Crystal, Symmetry, Method, Result
La2ScHfPt2, Ibam, r²SCAN, interband ε2 (3 eV) 8.8; interband ε2 (5 eV) 11
hexagonal VRuB (vanadium ruthenium boride), "P-62m, hexagonal", r²SCAN, interband ε2 (0.5 eV) 61; interband ε2 (0.75 eV) 37; interband ε2 (1 eV) 26; interband ε2 (1.25 eV) 22; interband ε2 (1.5 eV) 23; interband ε2 (2 eV) 29
tetragonal LaRhSbO, "P4/nmm, tetragonal", r²SCAN, interband ε2 (3 eV) 12; interband ε2 (5 eV) 7.9
Cu3PS4, P-43m, r²SCAN, interband ε2 (0.5 eV) 0.01; interband ε2 (0.75 eV) 0.14; interband ε2 (1 eV) 0.45; interband ε2 (1.25 eV) 1.6; interband ε2 (1.5 eV) 6.9; interband ε2 (2 eV) 2.4
zinc blende SnGe, -, r²SCAN, interband ε2 (3 eV) 17; interband ε2 (5 eV) 12
Mg2Ag8Ga, C2/m, r²SCAN, interband ε2 (3 eV) 5.8; interband ε2 (5 eV) 3.2
tetragonal intermetallic Sr2In3Ga5, "P-4m2, tetragonal", r²SCAN, interband ε2 (3 eV) 22; interband ε2 (5 eV) 4.0
Rh5Ge2Si, Pbam, r²SCAN, interband ε2 (0.5 eV) 60; interband ε2 (0.75 eV) 39; interband ε2 (1 eV) 34; interband ε2 (1.25 eV) 32; interband ε2 (1.5 eV) 28; interband ε2 (2 eV) 27
cubic PdGaSb (palladium gallium antimonide), "F-43m, cubic", r²SCAN, interband ε2 (3 eV) 12; interband ε2 (5 eV) 7.2
cubic intermetallic YScMg4, "F-43m, cubic", r²SCAN, interband ε2 (3 eV) 10; interband ε2 (5 eV) 6.3
tetragonal intermetallic ScNi4Ga8, "I4/mmm, tetragonal", r²SCAN, interband ε2 (0.5 eV) 57; interband ε2 (0.75 eV) 41; interband ε2 (1 eV) 40; interband ε2 (1.25 eV) 32; interband ε2 (1.5 eV) 26; interband ε2 (2 eV) 18
orthorhombic intermetallic HfFeCo, "Imma, orthorhombic", r²SCAN, interband ε2 (0.5 eV) 49; interband ε2 (0.75 eV) 43; interband ε2 (1 eV) 33; interband ε2 (1.25 eV) 33; interband ε2 (1.5 eV) 37; interband ε2 (2 eV) 29
monoclinic intermetallic Y3Al4Sn2, "C2/m, monoclinic", r²SCAN, interband ε2 (3 eV) 15; interband ε2 (5 eV) 7.6
orthorhombic intermetallic CaNi5Sn3, "Cmcm, orthorhombic", r²SCAN, interband ε2 (0.5 eV) 82; interband ε2 (0.75 eV) 42; interband ε2 (1 eV) 31; interband ε2 (1.25 eV) 26; interband ε2 (1.5 eV) 20; interband ε2 (2 eV) 14
Ba4Pd3Pt, Pmm2, r²SCAN, interband ε2 (3 eV) 12; interband ε2 (5 eV) 4.3
tetragonal intermetallic Mg5PdAl, "P4/mmm, tetragonal", r²SCAN, interband ε2 (0.5 eV) 63; interband ε2 (0.75 eV) 43; interband ε2 (1 eV) 29; interband ε2 (1.25 eV) 33; interband ε2 (1.5 eV) 38; interband ε2 (2 eV) 22
ZrZn8, I4/mmm, r²SCAN, interband ε2 (3 eV) 22; interband ε2 (5 eV) 6.3
rhombohedral Ag4Sn3Te8 (silver tin telluride), "R-3m, rhombohedral", r2SCAN+rVV10, interband ε2 (3 eV) 14; interband ε2 (5 eV) 8.0
SrPtAs2, Cmcm, r²SCAN, interband ε2 (3 eV) 8.7; interband ε2 (5 eV) 8.5
tetragonal intermetallic SrZn2InAl, "I4mm, tetragonal", r²SCAN, interband ε2 (3 eV) 17; interband ε2 (5 eV) 3.7
hexagonal intermetallic La2YCu6, "P6/mmm, hexagonal", r²SCAN, interband ε2 (0.5 eV) 63; interband ε2 (0.75 eV) 54; interband ε2 (1 eV) 45; interband ε2 (1.25 eV) 42; interband ε2 (1.5 eV) 22; interband ε2 (2 eV) 6.5
tetragonal intermetallic Ni2AuGa2, "P4/mbm, tetragonal", r²SCAN, interband ε2 (0.5 eV) 33; interband ε2 (0.75 eV) 28; interband ε2 (1 eV) 19; interband ε2 (1.25 eV) 15; interband ε2 (1.5 eV) 16; interband ε2 (2 eV) 23
NdPdTl, P-62m, r²SCAN, interband ε2 (0.5 eV) 59; interband ε2 (0.75 eV) 32; interband ε2 (1 eV) 27; interband ε2 (1.25 eV) 25; interband ε2 (1.5 eV) 23; interband ε2 (2 eV) 21
Ta2NbS6, C2/m, r2SCAN+rVV10, interband ε2 (0.5 eV) 5.9; interband ε2 (0.75 eV) 2.0; interband ε2 (1 eV) 3.7; interband ε2 (1.25 eV) 15; interband ε2 (1.5 eV) 25; interband ε2 (2 eV) 11